First-principles data

When an In atom (bonded to 5 O; 2.73 Å from the defect) at an O vacancy holding one H (charge -1; as H on metal; the missing O was bonded to 1 In and 3 Zn; nearest metals In at 1.4 Å, Zn at 2.2 Å, Zn at 2.4 Å, Zn at 3.0 Å and In at 3.2 Å) in amorphous InGaZnO4 is calculated with r2SCAN (remark: such values missed their lab check, which had only other elements; a learned potential made the glass; metals trap two of the electrons, and in HSE06 such forms are almost never as stable as charge +1; includes a lasting rearrangement of the glass), the quadrupole coupling C_Q of ¹¹⁵In is 273 MHz and the field-gradient asymmetry η is 0.72.

When the reaction O-SiMe2(NMe2)* + MeOH → O-SiMe2(OMe)* + HNMe2 (co-reactant's ligand exchange; following O-H* + SiMe2(NMe2)2 → O-SiMe2(NMe2)* + HNMe2; the grafted Si is bonded to one O of the surface) on α-cristobalite SiO2(101) with 4.9 single silanols per nm² (1.63 nm² cell) is calculated with r2SCAN+rVV10 (remark: not checked against measurements), the adsorption energy before reaction (negative if bound) is -0.81 eV, the reaction energy (from the separated reactants to the separated products) is -0.30 eV and the reaction energy (from the separated reactants to the separated products, at the best site found) is -0.42 eV.